Simulation summary

Within DFT (LDA), a (0001)-oriented surface of t-Te (17.9 Å thick film) is found to have a mean nearest-neighbour distance of 3.028 Å, a separation of the film's two opposite outermost atomic planes of 15.34 Å and a shortest interatomic distance of 3.015 Å.
A (001)-oriented surface of monoclinic Ge4Si2Ta3 (C2) (13.4 Å thick film) was studied in DFT-PBEsol, where its mean nearest-neighbour distance equals 2.590 Å, its separation of the film's two opposite outermost atomic planes equals 11.68 Å and its shortest interatomic distance equals 2.556 Å.
A (10-10)-oriented surface of trigonal yttrium aluminum nitride (YAl2N3) (P-3m1) (10.8 Å thick film) was studied in DFT-PBE, where its mean nearest-neighbour distance equals 1.963 Å, its separation of the film's two opposite outermost atomic planes equals 9.398 Å and its shortest interatomic distance equals 1.817 Å.
A 2D form of orthorhombic BrClOV (Imm2) (1-layer slab) was studied in PBE+D3(BJ), where its mean nearest-neighbour distance equals 2.135 Å, its out-of-plane distance between the outermost atoms equals 3.450 Å, its lattice constant a equals 3.534 Å and its unit-cell parameter b equals 3.598 Å.
Within DFT-PBE, a (001)-oriented surface of naquite (FeSi) (8.9 Å thick film) (remark: doubtful) is found to have a mean nearest-neighbour distance of 2.304 Å, a separation of the film's two opposite outermost atomic planes of 7.437 Å and a shortest interatomic distance of 2.279 Å.
Within PBE+D3(BJ), a 2D form of monoclinic silver indium chloride (AgInCl4) (C2/m) (2 layers thick) is found to have a mean nearest-neighbour distance of 2.560 Å, an out-of-plane distance between the outermost atoms of 8.807 Å and an average spacing between adjacent layers of 5.792 Å.
Within DFT-PBE, a (11-20)-oriented surface of CSnZr2 MAX phase (8.4 Å thick film) is found to have a mean nearest-neighbour distance of 2.429 Å, a separation of the film's two opposite outermost atomic planes of 6.814 Å and a shortest interatomic distance of 2.179 Å.
The (11-20) surface of Y2CoAgBi2 (R3m) (7.0 Å film) was studied in DFT-PBEsol, where its mean nearest-neighbour distance equals 2.702 Å, its separation of the film's two opposite outermost atomic planes equals 5.303 Å and its shortest interatomic distance equals 2.560 Å.
Within DFT-PBE, a (100)-oriented surface of orthorhombic copper sulfide (CuS2) (Pnnm) (7.1 Å thick film) is found to have a mean nearest-neighbour distance of 2.143 Å, a separation of the film's two opposite outermost atomic planes of 6.364 Å and a shortest interatomic distance of 2.043 Å.
Within DFT-PBEsol, a (11-20)-oriented surface of trigonal gallium aluminum nitride (Ga3AlN4) (P3m1) (7.9 Å thick film) is found to have a mean nearest-neighbour distance of 1.877 Å, a separation of the film's two opposite outermost atomic planes of 6.418 Å and a shortest interatomic distance of 1.791 Å.
The (110) surface of chalcopyrite AgInSe2 (I-42d) (4.4 Å film) was studied in DFT-PBE, where its mean nearest-neighbour distance equals 2.558 Å, its separation of the film's two opposite outermost atomic planes equals 3.199 Å and its shortest interatomic distance equals 2.548 Å.
Within DFT-PBE, a (11-20)-oriented surface of trigonal lanthanum yttrium lutetium oxide (La2YLuO6) (P3m1) (7.6 Å thick film) is found to have a mean nearest-neighbour distance of 2.222 Å, a separation of the film's two opposite outermost atomic planes of 6.332 Å and a shortest interatomic distance of 2.079 Å.
A (11-20)-oriented surface of trigonal CCdSSi (P3m1) (6.7 Å thick film) was studied in DFT-PBEsol, where its mean nearest-neighbour distance equals 2.011 Å, its separation of the film's two opposite outermost atomic planes equals 6.168 Å and its shortest interatomic distance equals 1.777 Å.
Within DFT-PBEsol, a (110)-oriented surface of rock-salt AlN (7.2 Å thick film) is found to have a mean nearest-neighbour distance of 1.957 Å, a separation of the film's two opposite outermost atomic planes of 5.643 Å and a shortest interatomic distance of 1.936 Å.
A (0001)-oriented surface of trigonal TiW2 intermetallic (P-3m1) (8.2 Å thick film) was studied in DFT-PBEsol, where its mean nearest-neighbour distance equals 2.571 Å, its separation of the film's two opposite outermost atomic planes equals 6.622 Å and its shortest interatomic distance equals 2.452 Å.
Within rVV10, a 2D form of rhombohedral BiS4SbSn (R3m) (2 layers thick) is found to have a mean nearest-neighbour distance of 2.816 Å, an out-of-plane distance between the outermost atoms of 22.77 Å and an average spacing between adjacent layers of 12.69 Å.
Within DFT-PBE, a (110)-oriented surface of orthorhombic nickel silicide (NiSi) (Pmmn) (8.9 Å thick film) is found to have a mean nearest-neighbour distance of 2.324 Å, a separation of the film's two opposite outermost atomic planes of 6.766 Å and a shortest interatomic distance of 2.305 Å.
A (001)-oriented surface of orthorhombic RuCoAl intermetallic (Cmcm) (4.2 Å thick film) was studied in DFT-PBEsol, where its mean nearest-neighbour distance equals 2.429 Å, its separation of the film's two opposite outermost atomic planes equals 2.512 Å and its shortest interatomic distance equals 2.294 Å.
A (11-20)-oriented surface of trigonal CGe2Si2Sn (P3m1) (5.7 Å thick film) was studied in DFT-PBEsol, where its mean nearest-neighbour distance equals 2.190 Å, its separation of the film's two opposite outermost atomic planes equals 4.818 Å and its shortest interatomic distance equals 1.792 Å.
A (001)-oriented surface of tetragonal CoAl2 intermetallic (I4/mmm) (8.3 Å thick film) was studied in DFT-PBEsol, where its mean nearest-neighbour distance equals 2.478 Å, its separation of the film's two opposite outermost atomic planes equals 6.715 Å and its shortest interatomic distance equals 2.474 Å.
A (010)-oriented surface of orthorhombic PdSSe (Pca2_1) (11.4 Å thick film) was studied in DFT-PBEsol, where its mean nearest-neighbour distance equals 2.276 Å, its separation of the film's two opposite outermost atomic planes equals 9.457 Å and its shortest interatomic distance equals 2.215 Å.
Within DFT-PBEsol, a (010)-oriented surface of monoclinic GaN2OP (Cm) (13.2 Å thick film) is found to have a mean nearest-neighbour distance of 1.642 Å, a separation of the film's two opposite outermost atomic planes of 13.52 Å and a shortest interatomic distance of 1.530 Å.
The (11-20) surface of SnPbSi6 (R3m) (12.3 Å film) was studied in DFT-PBE, where its mean nearest-neighbour distance equals 2.451 Å, its separation of the film's two opposite outermost atomic planes equals 11.60 Å and its shortest interatomic distance equals 2.333 Å.
Within DFT-PBEsol, a (11-20)-oriented surface of rhombohedral Ti2Co3Al3 intermetallic (R3m) (4.1 Å thick film) is found to have a mean nearest-neighbour distance of 2.409 Å, a separation of the film's two opposite outermost atomic planes of 2.897 Å and a shortest interatomic distance of 2.140 Å.
Within DFT-PBEsol, a (110)-oriented surface of zinc-blende MgSe (F-43m) (12.6 Å thick film) is found to have a mean nearest-neighbour distance of 2.533 Å, a separation of the film's two opposite outermost atomic planes of 10.81 Å and a shortest interatomic distance of 2.498 Å.
Within DFT-PBEsol, a thin (001)-oriented layer of MgPt2Al intermetallic (roughly 10 angstroms thick, using the ordered phase's crystallographic axes, outermost magnesium atoms replaced by cadmium) is found to have a mean nearest-neighbour distance of 2.563 Å, an out-of-plane distance between the outermost atoms of 9.010 Å and a distance from a substituted site to the nearest host atom in the film of 2.727 Å.
Within DFT-PBE, a (0001)-oriented surface of 4H hexagonal Ag (4.8 Å thick film) is found to have a mean nearest-neighbour distance of 2.914 Å, a separation of the film's two opposite outermost atomic planes of 2.376 Å and a shortest interatomic distance of 2.914 Å.
Within PBE+D3(BJ), a 2D form of monoclinic SeTeW (C2/m) (1-layer slab) is found to have a mean nearest-neighbour distance of 2.597 Å, an out-of-plane distance between the outermost atoms of 3.790 Å, a lattice constant a of 3.389 Å and a unit-cell parameter b of 5.845 Å.
Within DFT-PBE, a (11-20)-oriented surface of CuPt-type AsGa2Sb (6.4 Å thick film) is found to have a mean nearest-neighbour distance of 2.539 Å, a separation of the film's two opposite outermost atomic planes of 4.937 Å and a shortest interatomic distance of 2.471 Å.
Within DFT-PBEsol, the (11-20) surface of sudburyite (PdSb) (P63/mmc) (4.1 Å film) is found to have a mean nearest-neighbour distance of 2.608 Å, a separation of the film's two opposite outermost atomic planes of 2.631 Å and a shortest interatomic distance of 2.608 Å.
Within rev-vdW-DF2, a sheet of Cr2Cl3Br3 (R3) (2 layers) is found to have a mean nearest-neighbour distance of 2.407 Å, an out-of-plane distance between the outermost atoms of 8.703 Å and an average spacing between adjacent layers of 5.936 Å.
Within r²SCAN+D3(BJ), a sheet of BiBr3 (C2/m) (1 layer) is found to have a mean nearest-neighbour distance of 2.879 Å, an out-of-plane distance between the outermost atoms of 3.333 Å and a lattice constant a of 7.175 Å.